[PBEsol] hexagonal InFeO3 (space group P6_3/mmc, no. 194), (0001) biaxial strain, ε = -2%: out-of-plane strain ε_⊥ for the (0001) orientation = 1.813 %
[optB88-vdW] trigonal Ga2AlN2P (space group P3m1, no. 156): theoretical energy band gap = 0.00 eV
[PBE+U] monoclinic BaCoC2O6 (space group C2/m, no. 12): lattice parameter a = 8.797 Å, cell length b = 5.057 Å, lattice parameter c = 6.424 Å, ∠(a, c) of the conventional cell = 117.5 deg
[PBE] rock-salt CaS: hole eff. mass (directional harmonic avg.) = 0.504 mₑ